DFT results

VCl2F2 (P2/c) was studied in r2SCAN+U+rVV10, where its n(V 3d) per atom summed over filled states equals 3.0, its centroid of the occupied V 3d PDOS (E_VBM = 0) equals -3.42 eV, its n(Cl 3p) per atom summed over filled states equals 5.2, its centroid of the occupied Cl 3p PDOS (E_VBM = 0) equals -2.43 eV, its n(F 2p) per atom summed over filled states equals 5.5 and its centroid of the occupied F 2p PDOS (E_VBM = 0) equals -5.18 eV.